Compound & Space group & Method & Remark & E$_{mix}$ (ref. Ta$_3$Te$_2$ and Ta$_3$S$_2$, both I4/mmm) [meV atom⁻¹] \\
\hline
Ta6TeS3 & Amm2 & r²SCAN+D3(BJ) & doubtful & -1.979 \\